First-principles data

optB88-vdW gives Si substituting for Al (site 2 of 3) in Be2Al3GaO8 (Pm) (1 in 9) (remark: doubtful: it includes the strain energy of another functional's geometry) a substitution energy of 2.92 eV. PET-OMat-S+D3(BJ) (machine-learned potential) predicts that Rb2ScTlCl6 (Fm-3m) has a mean atomic volume of 32.9 Å^3/atom. PET-MAD-S 1.6 (machine-learned potential) gives the point defect Al_{Zn} (site 1 of 5) in ordered ZnSe0.4Te0.6 (Cm) (1 out of 15) a substitution energy of 0.23 eV. DFT-PBE gives the (110) facet of VMnN (I41md) (thickness t = 4.2 Å) (remark: doubtful) a net spin moment of 0.53 μ_B/atom. r2SCAN+rVV10 predicts that ordered W0.5Mo0.5Se0.75Te1.25 (Pm) has a density of states N(E) averaged over approximately E_F ± 0.4 eV of 0.248 states/eV per atom. DFT-PBE predicts that a neutral Fe-on-Ni antisite in Co3NiFe4 (Im-3m) (32-atom cell, from the pure elements) has an E_form of -0.35 eV. DFT-PBE predicts that Co2HfSi2 (I4/mmm) has a density of states N(E) averaged over approximately E_F ± 0.2 eV of 0.533 states/eV per atom. SevenNet-0 (machine-learned potential) gives GeSi4C (Imm2) (remark: doubtful: it relaxed to a cell whose proportions differ from the given one's by over 8%) an E_f of 0.19 eV per atom. LAK gives the point defect Ga_{Zn} in ZnAl2 (P-3m1) (-3% biaxial strain in the (0001) plane (cubic {111}), 1 in 9 substituted) (remark: doubtful: it includes the strain energy of another functional's geometry) a substitution energy of 0.20 eV. DFT (LDA) predicts that the (11-20) facet of ordered ZnSe0.5Te0.5 (P3m1) (thickness t = 6.2 Å) has a γ_surf of 0.40 J/m². rev-vdW-DF2 gives HfSn2S5Se (Cm) a hole effective mass (harmonic mean over directions) of 0.451 m0. HSE06@PBE gives the (110) facet of B2 cesium chloride (thickness t = 8.6 Å) a CBM depth below vacuum of 0.84 eV. MACE-MPA-0 (machine-learned potential) gives the point defect Bi_{Sb} (site 2 of 2) in hexagonal GST-147 (1 out of 16) (remark: doubtful: it includes the strain energy of another functional's geometry) a substitution energy of -0.26 eV. HSE06@PBE gives zirconia (ZrO2) (Pnma) a calculated maximum gap around the Fermi energy of 6.196 eV and a calculated gap between the highest occupied and lowest unoccupied levels of 6.196 eV. When ZrO2 (phase not stated) is measured, the band gap is 5.8 eV. BLYP gives the (100) surface of TiGeSi (Fdd2) (6.1 Å film) a density of states N(E) averaged over approximately E_F ± 0.4 eV of 0.797 states/eV per atom. DFT-PBE gives InCu3O2 (R-3m) a cell parameter a of 5.934 Å and a unit cell dimension c of 9.818 Å.